Computed values

r2SCAN predicts that a self-localized hole in orthorhombic InS in Pnnm, orthorhombic (remark: no self-trapped carrier was found) has an EST of 0.00 eV.